Calculated properties

r2SCAN+rVV10 predicts that an O dangling bond (backed by three Hf) with added H near the interface of amorphous HfO2 on monolayer MoS2 (1.5 Å into the amorphous HfO2 from interface 2) (remark: one site in one model; this method missed its lab check) has a bond length O-H (q = 0) of 0.962 Å, a harmonic-approximation O-H stretch wavenumber ν̃ at q = 0 of 3774 cm⁻¹, an anharmonic ν(O-H), q = 0 of 3585 cm⁻¹, a harmonic ω(O-D) at charge state 0 of 2747 cm⁻¹ and an anharmonic O-D LVM wavenumber, q = 0 of 2647 cm⁻¹.

DFT (r2SCAN) gives an O vacancy decorated with 2 H near the interface of Al₂O₃ on an Ga-terminated GaAs(001) substrate (0.1 Å into the amorphous Al2O3 from interface 1, the upper cation-terminated (001) face of GaAs against Al2O3) (remark: one site in one model; this method missed its lab check) a bond length O-H (q = +2) of 0.979 Å, a harmonic-approximation O-H stretch wavenumber ν̃ at q = +2 of 3476 cm⁻¹, an anharmonic ν(O-H), q = +2 of 3221 cm⁻¹, a harmonic ω(O-D) at charge state +2 of 2531 cm⁻¹ and an anharmonic O-D LVM wavenumber, q = +2 of 2397 cm⁻¹.

DFT (r2SCAN) gives nitrogen substituting for oxygen together with added hydrogen near the amorphous Al₂O₃/amorphous InGaZnO₄ interface (0.2 Å into the amorphous InGaZnO4 from interface 1) (remark: one site in one model; the passivant doesn't stay bonded at the defect; its depth differs with its charge; this method missed its lab check) a bond length O-H (q = +6) of 1.008 Å, a harmonic-approximation O-H stretch wavenumber ν̃ at q = +6 of 2890 cm⁻¹, an anharmonic ν(O-H), q = +6 of 2450 cm⁻¹, a harmonic ω(O-D) at charge state +6 of 2104 cm⁻¹ and an anharmonic O-D LVM wavenumber, q = +6 of 1876 cm⁻¹.

DFT (r2SCAN) gives an N vacancy with added H near the HfO₂/GaN(0001) interface (1.5 Å into the GaN from interface 1, the Ga face, (0001), of GaN against HfO2) (remark: one site in one model; the passivant doesn't stay bonded at the defect; its depth differs with its charge; this method missed its lab check) a bond length O-H (q = +4) of 1.029 Å, a harmonic-approximation O-H stretch wavenumber ν̃ at q = +4 of 2451 cm⁻¹, a harmonic ω(O-D) at charge state +4 of 1784 cm⁻¹ and an anharmonic O-D LVM wavenumber, q = +4 of 1382 cm⁻¹.

DFT (r2SCAN) predicts that titanium substituting for gallium together with added hydrogen near the amorphous HfO₂/amorphous InGaZnO₄ interface (2.9 Å into the amorphous InGaZnO4 from interface 1) (remark: one site in one model; this method missed its lab check) has a bond length O-H (q = +2) of 0.988 Å, a harmonic-approximation O-H stretch wavenumber ν̃ at q = +2 of 3295 cm⁻¹, an anharmonic ν(O-H), q = +2 of 3000 cm⁻¹, a harmonic ω(O-D) at charge state +2 of 2399 cm⁻¹ and an anharmonic O-D LVM wavenumber, q = +2 of 2244 cm⁻¹.